formula & space group & case & method & remark & result \\
\hline
orthorhombic AlCu2Ni2Ce & Cmmm & - & r2SCAN meta-GGA & - & average volume per atom 14.9 Å^3/atom \\
tetragonal Cu32Ba15GeO32(101) & I-4m2 & - & r2SCAN meta-GGA & perhaps lowered by a distortion & surface energy σ 0.90 J m⁻² \\
tetragonal Ir2Ti2Ca & I4/mmm & O at an interstitial site & r2SCAN meta-GGA & - & binding energy for single-O insertion 3.28 eV; effective volume of one added oxygen atom 2.7 Å3; change in total magnetic moment of the cell on adding one O atom 0.00 Bohr magnetons \\
orthorhombic NbCu2NaS4 & Ama2 & - & r2SCAN meta-GGA & - & optical dielectric constant calculated with r2SCAN 4.80 \\
CrMn2AlB4 & Pmmm & - & r2SCAN meta-GGA & - & computed band-gap energy 0.00 eV \\
rhombohedral GaSc16Bi15O48 & R3 & - & r2SCANh & - & formation energy -2.54 eV per atom \\
orthorhombic AlReSc(011) & Cmcm & - & r2SCAN meta-GGA & - & surface energy σ 2.06 J m⁻² \\
orthorhombic IrNiSi(013) & Pnma & non-spin-polarized & r2SCAN meta-GGA & - & surface energy σ 1.96 J m⁻² \\
monoclinic CdCu2SiTe3Se & Cm & - & r2SCAN+rVV10 & - & computed band-gap energy 0.65 eV \\
cubic Pb6SiO8 & F-43m & - & r2SCAN meta-GGA & - & incompressibility 37 GPa \\
InRuO4 & P21/c & (20-1) surface & r2SCAN meta-GGA & - & surface energy σ 1.30 J m⁻² \\
trigonal AlMgLiF6 & P321 & gap: HSE06, wavelength: 589, thickness: 500 & r2SCAN with independent particles and HSE06's gap & - & spread in the absorption edge across light polarizations 0.10 eV; optical absorption coefficient α at 589 nm 0.00 per μm; theoretical maximum solar cell efficiency for a film 500 nm thick 0.0 %; independent-particle electronic dielectric constant 1.91; Abbe number Vd 145.4 \\
HgZn2S3 & Cc & - & HSE06 with spin-orbit coupling where it matters, at 300 K & - & HSE06 hole DOS mass 1.26 mₑ \\
GaTa2C MAX phase(0001) & - & - & the study of adsorption in HSE06 (starting from r2SCAN's structures) & - & E_ads(O) from HSE06 -2.538 eV \\
monoclinic HgAg2SiTe3Se(010) & Cm & - & RPBE & relaxed again to an a axis 7% longer than its try's & adsorption energy of atomic hydrogen at the GGA-RPBE level 0.72 eV \\
orthorhombic Al2Sr2O5 & Ima2 & Ge on the Al site & r2SCAN, against HSE06's band edges & - & depth of the donor charge transition level from the CBM 1.66 eV; acceptor level above the VBM 2.91 eV; deepest defect level measured from the nearest band edge 1.66 eV \\
monoclinic SnNi3Y8F32 & C2/m & - & r2SCAN+U & the magnetic order is undecided & net magnetic moment μ 0.05 μB/atom \\
orthorhombic SnBa3O4(310) & Pmn21 & - & r2SCAN meta-GGA & - & surface energy σ 0.44 J m⁻² \\
La4Al6O15 & C2/c & - & HSE06 hybrid DFT & - & average volume per atom 13.6 Å^3/atom \\
La16Bi15InO48 & R3 & - & B3LYP & - & computed band-gap energy 4.31 eV \\
orthorhombic BaKAsO4 & Pnma & - & r2SCAN meta-GGA & - & elongation ratio of the Wulff shape 1.032; flatness of the Wulff construction 1.2; Wulff area fraction of the main facet family 33 %; average surface energy of the equilibrium crystal shape 0.55 J m⁻²; energy of formation of a 5 nm nanocrystal -2.225 eV per atom; particle sphericity from the Wulff construction 0.94 \\
trigonal BiSiTe3 & P-31m & - & the study of doping limits (r2SCAN+rVV10, against HSE06's band edges) & - & n-type Fermi-level limit below EC 0.20 eV; E_pin(p-type) − E_VBM -0.34 eV \\
rhombohedral In4HgP4S & R3m & - & HSE06 hybrid DFT & - & net magnetic moment μ 0.00 μB/atom \\
trigonal Al3Pt2 & P-3m1 & - & r2SCAN+rVV10 & - & average volume per atom 15.8 Å^3/atom \\